Simulation summary

Pd₄NiAuSn₂ (#47)
functional: HISS
volume: 16 Å³/atom

FeIr6Al (P4/mmm), spins up-up-down
functional: GGA-PBEsol
density of states within about 0.4 eV of the Fermi level: 0.950 states/eV per atom
spin polarisation near the Fermi level: 5.31 %
largest spin moment on one atom: 2.224 μB

ZrTiSi₄ (#2), +1.5% shear, axes [100] and [010]
functional: MN15-L
density of states within about 0.4 eV of the Fermi level: 0.263 states/eV per atom

Cs₂LiInCl₆ (#225)
functional: r²SCAN
bulk modulus: 25 GPa

Li₂BaNb₂O₇ (#139)
functional: r²SCAN
density: 5.198 g/cm³
mean distance to the nearest neighbour: 2.043 Å
lattice constant a: 4.002 Å
lattice constant c: 17.92 Å
mean distance from the Ba site to its 12 nearest neighbours: 2.836 Å

Cs₄Mg₂SnSi (#38)
functional: r²SCAN
shear modulus (Hill average): 5.26 GPa
Young's modulus (Hill average): 13.81 GPa
Poisson's ratio (Hill average): 0.313
longitudinal speed of sound in a polycrystal: 2.406 km/s
transverse speed of sound in a polycrystal: 1.256 km/s

Cs2Sc2Bi2S (I4/mmm)
functional: r2SCAN+rVV10
density of states within about 0.2 eV of the Fermi level: 0.262 states/eV per atom

HfTiGe₂O₈ (#44), ε_biax = -0.75% in the (001) plane
functional: PET-OMat-S (machine-learned potential)
energy relative to the unstrained cell: 1.214 meV/atom
mean in-plane stress, positive in tension: -2.437 GPa

Hf4ZrTiN4O6 (Cm), at 2 GPa
functional: r²SCAN
longest distance from N to its first shell of neighbours: 2.204 Å
change in volume: -1.022 %

U₂Cu₂In (#127)
functional: GGA-PBEsol
remark: not the ground state
density of states within about 0.2 eV of the Fermi level: 2.118 states/eV per atom
spin polarisation near the Fermi level: 60.60 %
elastic constant C11: 77.20 GPa
elastic constant C12: 163.4 GPa
elastic constant C13: 74.67 GPa
elastic constant C33: 175.0 GPa

Al3GaO4 (C2), +1% biaxial strain in the (001) plane
functional: HSE
lattice constant a: 5.046 Å
lattice constant b: 8.373 Å
lattice constant c: 4.993 Å
density: 3.407 g/cm³
mean distance to the nearest neighbour: 1.895 Å
shortest distance from Al to its first shell of neighbours: 1.855 Å

Fe3Co2Ni5 (P3m1)
functional: MACE-MPA-0 (machine-learned potential)
volume: 11 Å³/atom

IrRhPt4Al8 (P2/m)
functional: SCAN
density of states within about 0.4 eV of the Fermi level: 0.147 states/eV per atom

RePd₅ (#65), ε_biax = +2.4% in the (001) plane
functional: r²SCAN
density of states within about 0.2 eV of the Fermi level: 0.863 states/eV per atom
energy relative to the unstrained cell: 13.35 meV/atom
mean in-plane stress, positive in tension: 5.630 GPa

Hg₅Zn₂Se₃Te₄ (#160)
functional: Stillinger-Weber (force field)
remark: without LO-TO splitting
highest zone-center phonon frequency: 286 cm-1

Mn₂PdAl₃ (#123), FM state
functional: LDA
density of states within about 0.4 eV of the Fermi level: 0.548 states/eV per atom
spin polarisation near the Fermi level: -44.96 %
largest spin moment on one atom: 1.965 μB